DFT results

cubic ordered Sc0.75In0.25N [Pm-3m, cubic], at 15 GPa by DFT (r2SCAN) → calculated bandgap 0.64 eV
cubic VIrSi [F-43m, cubic] by hybrid DFT (HSE06) → calculated bandgap 1.08 eV
NbCoTe2, 2D slab, -1% biaxial strain in its plane by DFT (PBEsol) → calculated bandgap 0.00 eV
willemite-II Si3N4 [I-43d], -1.5% biaxial strain in the (110) plane by GLLB-SC → calculated bandgap 6.86 eV [measured: unstrained Si3N4 (amorphous): band gap 5.0 eV (298 K)]